Computed values

- hexafluoroacetylacetone (enol) adsorbed on bare RuO2(110), non-dissociative adsorption, θ = 0.85 nm⁻²: vdW-DF2 (remark: the same calculation in r2SCAN+rVV10 missed its lab check; at best metastable, as a reacted form is lower in r2SCAN+rVV10) energy of adsorption, negative when adsorption is favorable -1.50 eV
- H out-diffusion at the Ru(10-10) surface, 1.4 H atoms/nm², from the most stable subsurface site within 2.15 Å of the surface to the most stable surface site, tunneling neglected: RPBE + harmonic transition-state theory on rescaled rev-vdW-DF2 geometries and vibrations lg(k/s⁻¹) at 200 °C 11.3, lg(k/s⁻¹) at 300 °C 11.6, lg(k/s⁻¹) at 400 °C 11.8
- lone manganese (Mn) atom on free-standing pristine graphene, lattice stretched 4% in both in-plane directions: rev-vdW-DF2 on r²SCAN+rVV10 geometries (remark: the same calculation in r2SCAN+rVV10 missed its lab check; may not be converged) binding energy at the most stable site, relative to the free atom (positive = bound) 0.46 eV, transition-state energy relative to the isolated atom, for passage through the sheet 4.66 eV
- gas-phase addition MoO2(acac)2 + H2 → MoH(O)(acac)2(OH), acac: acetylacetonate: ωB97X-D3(BJ) q_Hirshfeld(Mo) in the first reactant 0.93 e, reacting H–H bond distance in reactant 2 0.76 Å, Mayer bond order for the H-H bond of the second reactant that undergoes reaction 1.00
- a free-standing (110) film of 3 cation layers cut from monoclinic (P21/c) HfO2, bare: r²SCAN+rVV10 (remark: this method missed its lab check; it may have no barrier to the lower form; only metastable) cation layer 1–2 spacing change vs. bulk (layer 1 on the higher-E_vac side) -4.9 %, cation layer 2–3 spacing change vs. bulk (layer 1 on the higher-E_vac side) -5.5 %
- beta-silicon carbide, B(Si), 3C polytype, charge 0, spin 1/2, about C3v symmetry, nucleus: C with 1 B at 1.65 Å and 3 Si at 1.91 Å, 3.12 Å from the atom with the most spin, mean of 3 alike: r²SCAN on HSE06 geometries (remark: in a test radical the isotropic part was over 25% off the all-electron value) isotropic ¹³C hyperfine coupling constant 11.3 MHz, anisotropic ¹³C HFC A_aniso (A∥ = A_iso + 2A_aniso) 4.03 MHz
- B4 zinc oxide, Mg(Zn)–Va(Zn) center, in the energetically most favorable arrangement on its migration route: HSE06 (remark: a rival form or path lies close; not checked against measurements) lowest of the three principal elastic dipole components, charge -2, Fermi level pinned to the VBM (positive = lattice dilation) 1.3 eV, P2 (principal elastic dipole components ordered P1 ≤ P2 ≤ P3, positive = expansive), q = -2, EF = E_VBM 2.1 eV, largest principal value of the elastic dipole tensor in charge state -2 with the Fermi level at the VBM (positive for lattice expansion) 2.1 eV
- non-crystalline In-Ga-Zn oxide with In, Ga and Zn in a 1:2:1 molar ratio: r²SCAN (remark: a learned potential made the glass) population of 3-fold Zn sites as a share of all Zn 1 %, population of 4-fold Zn sites as a share of all Zn 74 %, population of 5-fold Zn sites as a share of all Zn 24 %, population of 6-fold Zn sites as a share of all Zn 1 %
- hydroxylated α-cristobalite SiO2(101) (4.9 single silanols/nm²), aniline adsorbed, at a gas pressure of 10 Pa, in a 1.63 nm² simulation cell: transition-state theory on HSE06-D3(BJ)//r²SCAN+rVV10 (remark: not checked against measurements) log10 of the equilibrium fractional coverage by the intact molecule at 250 °C, ignoring reactions -5.3
- hydroxylated (0001) surface of α-Al2O3 with a bridging OH density of 15.3 nm⁻², Ga atom (in C2H6Ga; bonded to 2 C, and to 2 O of the surface) of the adsorbed product of the step O-H* + GaMe3 → O-GaMe2* + CH4, surface coverage 0.73 nm⁻²: r²SCAN+rVV10 (remark: the product may have lower forms) Ga-C bond length (min) 1.98 Å, longest Ga–C bond length 2.00 Å, shortest adsorbate–surface Ga–O distance 1.87 Å, Ga-O bond length to surface (max) 2.06 Å, height above the topmost non-hydrogen atom of the adsorbate-free surface 1.6 Å
- one gallium atom on a free-standing graphene sheet with a single carbon vacancy, at the saddle point for penetration through the sheet: r²SCAN+rVV10 (remark: the spin state depends on the k-mesh) Hirshfeld magnetic moment of Ga 0.07 μB, total magnetization 1 μB
- one Zn atom on free-standing monolayer 1H-MoS2 with two S vacancies, one in each face and as close as they can be, where it lands: r²SCAN+rVV10 (remark: this method missed its lab check) atom–sheet distance, measured from the sheet's mid-plane 1.90 Å